Computed values

r2SCAN+U gives CaFe2O4 (space group No. 59) a minimum iron–oxygen bond distance d_min of 1.97 Å and a minimum calcium–oxygen bond distance d_min of 2.30 Å.

r2SCAN+rVV10 gives Rb5TaTl2As4 (space group No. 62) a minimum tantalum–arsenic bond distance d_min of 2.46 Å, a minimum thallium–arsenic bond distance d_min of 2.74 Å, a minimum rubidium–arsenic bond distance d_min of 3.35 Å and a minimum rubidium–thallium bond distance d_min of 3.55 Å.

r2SCAN meta-GGA predicts that La4Si7 (space group No. 12) has a d_NN(Si–Si) of 2.36 Å and a minimum lanthanum–silicon bond distance d_min of 3.11 Å.

r2SCAN+rVV10 predicts that AgGa2Te3I (space group No. 8) has a minimum gallium–iodine bond distance d_min of 2.59 Å, a minimum gallium–tellurium bond distance d_min of 2.60 Å and a minimum silver–tellurium bond distance d_min of 2.70 Å.

r2SCAN meta-GGA gives AgGa2 (space group No. 140) a d_NN(Ga–Ga) of 2.58 Å and a d_NN(Ag–Ag) of 2.70 Å.

r2SCAN meta-GGA predicts that ZnGa3 (space group No. 123) has a minimum zinc–gallium bond distance d_min of 2.80 Å and a d_NN(Ga–Ga) of 2.89 Å.

r2SCAN meta-GGA gives ScPd2Cu (space group No. 123) a minimum palladium–copper bond distance d_min of 2.73 Å and a minimum scandium–palladium bond distance d_min of 2.73 Å.

r2SCAN meta-GGA gives Zr5Co2Bi (space group No. 140) a minimum zirconium–cobalt bond distance d_min of 2.65 Å and a minimum zirconium–bismuth bond distance d_min of 3.13 Å.

r2SCAN meta-GGA predicts that CaLaRu2Si4 (space group No. 6) has a minimum ruthenium–silicon bond distance d_min of 2.36 Å, a minimum calcium–silicon bond distance d_min of 2.98 Å and a minimum lanthanum–silicon bond distance d_min of 3.07 Å.

r2SCAN+rVV10 gives Na2Ag3Cl8 (space group No. 12) a minimum silver–chlorine bond distance d_min of 2.41 Å and a minimum sodium–chlorine bond distance d_min of 2.79 Å.

r2SCAN+rVV10 gives RbKTcBr6 (space group P-31c) a minimum technetium–bromine bond distance d_min of 2.52 Å, a minimum potassium–bromine bond distance d_min of 3.27 Å and a minimum rubidium–bromine bond distance d_min of 3.37 Å.

r2SCAN+rVV10 gives Ba2ZnSnN (space group P21/m) a minimum zinc–nitrogen bond distance d_min of 1.91 Å, a minimum zinc–tin bond distance d_min of 2.67 Å and a minimum barium–nitrogen bond distance d_min of 2.69 Å.